According to r²SCAN, W2TaSi6 (space group Fmmm) has a theoretical density of 9.620 g cm⁻³, an average nearest-neighbor distance of 2.619 Å, a cell parameter a of 4.570 Å, a b-axis lattice constant of 7.905 Å, a unit-cell edge length c of 13.71 Å and a ⟨d⟩ from the Ta site to its 10 NNs of 2.639 Å.

According to r²SCAN, CoPt3Si8 (space group Pm-3m) has a theoretical density of 8.010 g cm⁻³, an average nearest-neighbor distance of 2.371 Å, a cell parameter a of 5.647 Å, an average distance from Co to its 8 nearest neighbors of 2.333 Å and an average distance from Pt to its 8 nearest neighbors of 2.485 Å.

At the r²SCAN level, Y3CuAl3Ge2 (space group P-62m, no. 189) shows a theoretical density of 5.230 g cm⁻³, an average nearest-neighbor distance of 2.724 Å, a cell parameter a of 7.008 Å, a unit-cell edge length c of 4.154 Å and a ⟨d⟩ from the Cu site to its 9 NNs of 2.693 Å.

At the r²SCAN level, Sr4AgAu3P2Sb2 (space group Imm2, no. 44) shows a theoretical density of 7.239 g cm⁻³, an average nearest-neighbor distance of 2.859 Å, a cell parameter a of 4.567 Å, a b-axis lattice constant of 17.22 Å, a unit-cell edge length c of 7.903 Å and an average distance from Ag to its 3 nearest neighbors of 2.630 Å.

According to HSE, ordered Cs0.75Rb0.25Br2 (space group Cm, no. 8) has a theoretical density of 3.307 g cm⁻³, an average nearest-neighbor distance of 2.979 Å, a cell parameter a of 20.02 Å, a b-axis lattice constant of 6.785 Å, a unit-cell edge length c of 9.280 Å and a cell angle beta (conventional cell) of 116.5 degrees.

According to HSE, Cu2TeF6 (space group P-31m) has a theoretical density of 4.824 g cm⁻³, an average nearest-neighbor distance of 2.124 Å, a cell parameter a of 5.382 Å, a unit-cell edge length c of 5.059 Å and a ⟨d⟩ from the Cu site to its 6 NNs of 2.260 Å.

At the r²SCAN level, Nb2B (space group R3m, no. 160) shows a theoretical density of 7.638 g cm⁻³, an average nearest-neighbor distance of 2.391 Å, a cell parameter a of 3.024 Å, a unit-cell edge length c of 32.38 Å and a d_avg (Nb site to first-shell neighbours) of 2.824 Å.

According to r²SCAN, ZnGa2STe3 (space group P1) has a theoretical density of 5.190 g cm⁻³, an average nearest-neighbor distance of 2.460 Å, a cell parameter a of 5.862 Å, a b-axis lattice constant of 5.888 Å, a unit-cell edge length c of 7.034 Å and an average distance from Te to its 3 nearest neighbors of 2.640 Å.

According to r²SCAN, Ba2SrMgZn2Se6 (space group C2/m, no. 12) has a theoretical density of 4.924 g cm⁻³, an average nearest-neighbor distance of 2.676 Å, a cell parameter a of 14.10 Å, a b-axis lattice constant of 4.219 Å, a unit-cell edge length c of 11.25 Å and a cell angle beta (conventional cell) of 92.85 degrees.

According to r²SCAN, Ta5TiN6 (space group Imm2) has a theoretical density of 12.77 g cm⁻³, an average nearest-neighbor distance of 2.059 Å, a cell parameter a of 5.813 Å, a b-axis lattice constant of 8.962 Å, a unit-cell edge length c of 5.176 Å and a ⟨d⟩ from the Ti site to its 3 NNs of 1.999 Å.

According to GGA-PBEsol, Ag10SiGe (space group Imm2) has a theoretical density of 9.915 g cm⁻³, an average nearest-neighbor distance of 2.814 Å, a cell parameter a of 8.557 Å, a b-axis lattice constant of 9.268 Å, a unit-cell edge length c of 4.981 Å and an average distance from Si to its 12 nearest neighbors of 2.833 Å.

At the r²SCAN level, LaY2C3O9F3 (space group Amm2, no. 38) shows a theoretical density of 4.492 g cm⁻³, an average nearest-neighbor distance of 1.613 Å, a cell parameter a of 4.823 Å, a b-axis lattice constant of 12.22 Å, a unit-cell edge length c of 6.947 Å and an average distance from La to its 11 nearest neighbors of 2.585 Å.

According to r²SCAN, MgTaPt6 (space group Cmmm, no. 65) has a theoretical density of 18.43 g cm⁻³, an average nearest-neighbor distance of 2.771 Å, a cell parameter a of 5.577 Å, a b-axis lattice constant of 7.993 Å, a unit-cell edge length c of 5.562 Å and an average distance from Ta to its 12 nearest neighbors of 2.795 Å.

At the r²SCAN level, ordered Mg0.75Hg0.25Te (space group P-43m, no. 215) shows a theoretical density of 4.758 g cm⁻³, an average nearest-neighbor distance of 2.804 Å, a cell parameter a of 6.492 Å and an average distance from Mg to its 4 nearest neighbors of 2.797 Å.

At the r²SCAN level, Rb4H2O2BrCl (space group Pm, no. 6) shows a theoretical density of 3.221 g cm⁻³, an average nearest-neighbor distance of 2.129 Å, a cell parameter a of 6.813 Å, a b-axis lattice constant of 4.460 Å, a unit-cell edge length c of 8.770 Å and a cell angle beta (conventional cell) of 108.1 degrees.

According to r²SCAN, Ta2WCN2 (space group Pm) has a theoretical density of 14.35 g cm⁻³, an average nearest-neighbor distance of 2.076 Å, a cell parameter a of 5.163 Å, a b-axis lattice constant of 2.887 Å, a unit-cell edge length c of 5.227 Å and a cell angle beta (conventional cell) of 119.5 degrees.

At the r²SCAN level, InGa5P4As2 (space group P1, no. 1) shows a theoretical density of 4.656 g cm⁻³, an average nearest-neighbor distance of 2.389 Å, a cell parameter a of 6.850 Å, a b-axis lattice constant of 6.854 Å, a unit-cell edge length c of 6.855 Å and a ⟨d⟩ from the P site to its 4 NNs of 2.403 Å.

According to r²SCAN, Na2AgCuTe2 (space group P-6m2, no. 187) has a theoretical density of 5.187 g cm⁻³, an average nearest-neighbor distance of 2.883 Å, a cell parameter a of 4.586 Å, a unit-cell edge length c of 8.306 Å and a ⟨d⟩ from the Na site to its 12 NNs of 3.365 Å.

At the r²SCAN level, Cd5SnS4Te2 (space group P3m1) shows a theoretical density of 4.934 g cm⁻³, an average nearest-neighbor distance of 2.639 Å, a cell parameter a of 4.352 Å, a unit-cell edge length c of 21.84 Å and a ⟨d⟩ from the Sn site to its 4 NNs of 2.809 Å.

At the r²SCAN level, Au5Sn (space group C2, no. 5) shows a theoretical density of 16.60 g cm⁻³, an average nearest-neighbor distance of 2.914 Å, a cell parameter a of 8.946 Å, a b-axis lattice constant of 5.135 Å, a unit-cell edge length c of 5.705 Å and a cell angle beta (conventional cell) of 122.6 degrees. Experimentally, Au5Sn (ζ', R32) has a density of 16300 kg/m³.

According to r²SCAN, Zr3ScV4Ge4 (space group I4mm, no. 107) has a theoretical density of 6.671 g cm⁻³, an average nearest-neighbor distance of 2.646 Å, a cell parameter a of 5.268 Å, a unit-cell edge length c of 14.58 Å and a ⟨d⟩ from the Sc site to its 5 NNs of 2.781 Å.

According to HSE, SrPbHf2O6 (space group Imm2) has a theoretical density of 8.990 g cm⁻³, an average nearest-neighbor distance of 2.170 Å, a cell parameter a of 5.810 Å, a b-axis lattice constant of 8.145 Å, a unit-cell edge length c of 5.838 Å and a ⟨d⟩ from the Sr site to its 12 NNs of 2.912 Å.

According to r²SCAN, TaNb3C4 (space group Pm-3m) has a theoretical density of 9.394 g cm⁻³, an average nearest-neighbor distance of 2.239 Å, a cell parameter a of 4.477 Å and a ⟨d⟩ from the Nb site to its 6 NNs of 2.239 Å.

According to GGA-PBEsol, ScCd2 (space group P6/mmm, no. 191) has a theoretical density of 7.162 g cm⁻³, an average nearest-neighbor distance of 2.894 Å, a cell parameter a of 4.775 Å, a unit-cell edge length c of 3.168 Å and a ⟨d⟩ from the Sc site to its 14 NNs of 3.178 Å.